| compound | case | method | remark | ΔG° at 25 °C [kJ mol⁻¹] |
|---|---|---|---|---|
| aqueous conversion of [Hg(C3H3O4)(H2O)4]⁺ (distorted trigonal bipyramidal, singlet, ligand bound by 1 carboxyl O, protonated at carboxyl O) to [Hg(C3H3O4)(H2O)5]⁺ (octahedral, singlet, ligand bound by 1 carboxyl O, protonated at carboxyl O) | balanced by liquid water; ligand, in any protonation state: malonate | LC-ωPBE-D3(BJ)/SMD//B3LYP-D4 with no outer waters | not checked against measurements | 10.1 |
| the aqueous conversion of [FeI(H2O)5]⁺ (octahedral, quintet) to [FeI(H2O)4]⁺ (trigonal bipyramidal, quintet) | balanced by liquid water | ωB97M-V/SMD//B3LYP-D4 with no outer waters | not checked against measurements | 10.0 |
| aqueous conversion of [Cu(C8H4O4)(H2O)2]⁻ (T-shaped, singlet, ligand bound by 1 carboxyl O) to [Cu(C8H4O4)(H2O)3]⁻ (tetrahedral, singlet, ligand bound by 1 carboxyl O) | balanced by liquid water; ligand, in any protonation state: phthalate | ωB97M-V/SMD//B3LYP-D4 with 12 explicit outer waters and a learned potential's vibrations | not checked against measurements; unsure by about 10 kJ/mol | 10.0 |
| the aqueous conversion of [Ce(NCS)(H2O)7]²⁺ (dodecahedral, doublet, ligand bound by 1 N) to [Ce(NCS)(H2O)6]²⁺ (capped trigonal prismatic, doublet, ligand bound by 1 N) | balanced by liquid water; ligand, in any protonation state: thiocyanate | r2SCAN-D4/SMD//B3LYP-D4 with no outer waters | not checked against measurements; Ce's f orbital was held fixed, which can move it by several kJ/mol | 12.4 |
| aqueous conversion of [Te(C4H4O6)(OH)2] (seesaw, singlet, ligand bound by 1 alcohol O and 1 carboxyl O, protonated at alcohol O and carboxyl O) to [Te(C4H4O6)(OH)2(H2O)] (square pyramidal, singlet, ligand bound by 1 alcohol O and 1 carboxyl O, protonated at alcohol O and carboxyl O) | balanced by liquid water; ligand, in any protonation state: L-tartrate | PBE0-D3(BJ)/SMD//B3LYP-D4 with no outer waters | not checked against measurements | 10.5 |
| aqueous conversion of [Hg(NO3)(OH)(H2O)2] (distorted seesaw, singlet, ligand bound by 1 O) to [Hg(NO3)(OH)] (linear, singlet, ligand bound by 1 O) | balanced by liquid water; ligand, in any protonation state: nitrate | LC-ωPBE-D3(BJ)/SMD//B3LYP-D4 with no outer waters | not checked against measurements | -15.8 |
| aqueous conversion of [Sn(NO3)2(H2O)2] (roughly pentagonal pyramidal, singlet, ligand bound by 4 O) to [Sn(NO3)2(H2O)3] (square pyramidal, singlet, ligand bound by 2 O) | balanced by liquid water; ligand, in any protonation state: nitrate | LC-ωPBE-D3(BJ)/SMD//B3LYP-D4 with no outer waters | not checked against measurements | 8.9 |
| aqueous conversion of [Ga(C10H13N2O8)(H2O)] (octahedral, singlet, ligand bound by 2 amine N and 3 carboxyl O, protonated at carboxyl O) to [Ga(C10H13N2O8)] (octahedral, singlet, ligand bound by 2 amine N and 4 carboxyl O, protonated at carboxyl O) | balanced by liquid water; ligand, in any protonation state: ethylenediaminetetraacetate | PBE0-D3(BJ)/SMD//B3LYP-D4 with no outer waters | not checked against measurements | 0.2 |
| the aqueous conversion of [Cu(C8H4O4)(H2O)5] (octahedral, doublet, ligand bound by 1 carboxyl O) to [Cu(C8H4O4)(H2O)2] (square planar, doublet, ligand bound by 2 carboxyl O) | balanced by liquid water; ligand, in any protonation state: phthalate | r2SCAN-D4/SMD//B3LYP-D4 with no outer waters | not checked against measurements | -3.9 |
| the aqueous conversion of [Co(C6H15NO3)(H2O)2]²⁺ (distorted octahedral, quartet, ligand bound by 3 alcohol OH and 1 amine N, protonated at coordinated alcohol O ×3) to [Co(C6H15NO3)(H2O)5]²⁺ (octahedral, quartet, ligand bound by 1 alcohol O, protonated at alcohol O ×2 and amine N) | balanced by liquid water; ligand, in any protonation state: triethanolamine | LC-ωPBE-D3(BJ)/SMD//B3LYP-D4 with no outer waters | not checked against measurements | 54.7 |
| aqueous conversion of [Cr(C2H8NO)(OH)(H2O)4]³⁺ (octahedral, quartet, ligand bound by 1 alcohol OH, protonated at amine N and coordinated alcohol O) to [Cr(C2H7NO)(H2O)5]³⁺ (octahedral, quartet, ligand bound by 1 alcohol O, protonated at amine N) | balanced by liquid water; ligand, in any protonation state: ethanolamine | ωB97M-V/SMD//B3LYP-D4 with no outer waters | not checked against measurements | -2.2 |
| aqueous conversion of [Hg(C10H12N2O8)(H2O)]²⁻ (distorted capped trigonal prismatic, singlet, ligand bound by 2 amine N and 4 carboxyl O) to [Hg(C10H12N2O8)]²⁻ (octahedral, singlet, ligand bound by 2 amine N and 4 carboxyl O) | balanced by liquid water; ligand, in any protonation state: ethylenediaminetetraacetate | PBE0-D3(BJ)/SMD//B3LYP-D4 with no outer waters | not checked against measurements | -3.3 |
| aqueous conversion of [Ce(CH4N2O)(H2O)7]³⁺ (dodecahedral, doublet, ligand bound by 1 carbonyl O) to [Ce(CH4N2O)(H2O)8]³⁺ (capped square antiprismatic, doublet, ligand bound by 1 carbonyl O) | balanced by liquid water; ligand, in any protonation state: urea | ωB97M-V/SMD//B3LYP-D4 with no outer waters | not checked against measurements | -1.8 |
| aqueous conversion of [Cd(C3H4N2)2(H2O)4]²⁺ (octahedral, singlet, ligand bound by 2 ring N, protonated at ring N ×2) to [Cd(C3H4N2)2(H2O)3]²⁺ (trigonal bipyramidal, singlet, ligand bound by 2 ring N, protonated at ring N ×2) | balanced by liquid water; ligand, in any protonation state: imidazole | r2SCAN-D4/SMD//B3LYP-D4 with no outer waters | not checked against measurements | 8.0 |
| aqueous conversion of [Ce(C2H4NO2)2(OH)(H2O)3] (dodecahedral, doublet, ligand bound by 2 amine N and 2 carboxyl O) to [Ce(C2H4NO2)2(OH)(H2O)3] (pentagonal bipyramidal, doublet, ligand bound by 1 amine N and 2 carboxyl O) | ligand, in any protonation state: glycinate | LC-ωPBE-D3(BJ)/SMD//B3LYP-D4 with no outer waters | not checked against measurements | -0.1 |
| aqueous conversion of [Ga(C5H10NO2S)(H2O)4]²⁺ (octahedral, singlet, ligand bound by 1 amine N and 1 carboxyl O) to [Ga(C5H11NO2S)(OH)(H2O)4]²⁺ (octahedral, singlet, ligand bound by 1 carboxyl O, protonated at amine N) | balanced by liquid water; ligand, in any protonation state: L-methioninate | LC-ωPBE-D3(BJ)/SMD//B3LYP-D4 with no outer waters | not checked against measurements | 18.3 |